Calculated properties

## CdCl2-type NiCl2
a test of r2SCAN+U+rVV10's magnetic order (no splitting calculated) results
HSE06 mean altermagnetic band splitting: 0.000 eV

## triclinic NaMn2SbTe (P1)
a test of r2SCAN+rVV10's magnetic order (no splitting calculated) results
HSE06 mean altermagnetic band splitting: 0.000 eV

## monoclinic KIrF5 (C2/c)
a test of r2SCAN's magnetic order (no splitting calculated) results
HSE06 mean altermagnetic band splitting: 0.000 eV

## tetragonal PbCuF4 (I4/mcm)
a test of r2SCAN's magnetic order (no splitting calculated) results
HSE06 mean altermagnetic band splitting: 0.000 eV

## Mn2FeCl6 (Pnnm)
a study of an altermagnet's splitting in HSE06 (with r2SCAN+U+rVV10's k-mesh correction) results
remark: from a coarse k-mesh
HSE06 mean altermagnetic band splitting: 0.089 eV

## monoclinic CsWCl6 (C2/c)
a study of an altermagnet's splitting in HSE06 (with r2SCAN+U+rVV10's k-mesh correction) results
HSE06 mean altermagnetic band splitting: 0.061 eV

## monoclinic MnNb2S4 (Cc)
a test of r2SCAN+rVV10's magnetic order (no splitting calculated) results
HSE06 mean altermagnetic band splitting: 0.000 eV

## Cr(SO4)F (C2/c)
a test of r2SCAN+U's magnetic order (no splitting calculated) results
HSE06 mean altermagnetic band splitting: 0.000 eV

## tetragonal Sr4Cu3GaO8 (I4/mmm)
a study of an altermagnet's splitting in HSE06 (with r2SCAN's k-mesh correction) results
remark: from a coarse k-mesh
HSE06 mean altermagnetic band splitting: 0.055 eV

## orthorhombic Rb2RuO4 (Pnma)
a test of r2SCAN's magnetic order (no splitting calculated) results
HSE06 mean altermagnetic band splitting: 0.000 eV

## VF3 (Pnma)
a test of r2SCAN+U's magnetic order (no splitting calculated) results
HSE06 mean altermagnetic band splitting: 0.000 eV

## monoclinic Mo3O5 (C2/c)
a test of r2SCAN+U's magnetic order (no splitting calculated) results
HSE06 mean altermagnetic band splitting: 0.000 eV

## monoclinic CoF3 (C2/c)
a study of an altermagnet's splitting in HSE06 (with r2SCAN+U's k-mesh correction) results
HSE06 mean altermagnetic band splitting: 0.056 eV

## orthorhombic NaFeCl4 (P212121)
a study of an altermagnet's splitting in HSE06 (with r2SCAN+U's k-mesh correction) results
remark: from a coarse k-mesh
HSE06 mean altermagnetic band splitting: 0.008 eV

## NaCrH4 (P21/c)
a test of r2SCAN's magnetic order (no splitting calculated) results
HSE06 mean altermagnetic band splitting: 0.000 eV

## monoclinic Sr2LaRuO6 (P21)
a study of an altermagnet's splitting in HSE06 (with r2SCAN's k-mesh correction) results
remark: from a coarse k-mesh
HSE06 mean altermagnetic band splitting: 0.021 eV

## orthorhombic Na4Mn2O5 (Fddd)
a test of r2SCAN's magnetic order (no splitting calculated) results
HSE06 mean altermagnetic band splitting: 0.000 eV

## monoclinic Cu3O4 (P21/c)
a test of r2SCAN's magnetic order (no splitting calculated) results
HSE06 mean altermagnetic band splitting: 0.000 eV

## LiMnSb (P4222)
a study of an altermagnet's splitting in HSE06 (with r2SCAN's k-mesh correction) results
remark: from a coarse k-mesh
HSE06 mean altermagnetic band splitting: 0.035 eV

## orthorhombic SmCuO3 (Pnma)
a study of an altermagnet's splitting in HSE06 (with r2SCAN's k-mesh correction) results
remark: from a coarse k-mesh
HSE06 mean altermagnetic band splitting: 0.014 eV

## tetragonal Pr2NiO4 (I4/mmm)
a test of r2SCAN+U's magnetic order (no splitting calculated) results
HSE06 mean altermagnetic band splitting: 0.000 eV

## double perovskite Sr2TbRuO6
a study of an altermagnet's splitting in HSE06 (with r2SCAN's k-mesh correction) results
remark: from a coarse k-mesh
HSE06 mean altermagnetic band splitting: 0.019 eV

## orthorhombic CoCrCl4 (P21212)
a test of r2SCAN+U+rVV10's magnetic order (no splitting calculated) results
HSE06 mean altermagnetic band splitting: 0.000 eV

## monoclinic Fe3O2F5 (C2)
a study of an altermagnet's splitting in HSE06 (with r2SCAN+U's k-mesh correction) results
remark: from a coarse k-mesh
HSE06 mean altermagnetic band splitting: 0.064 eV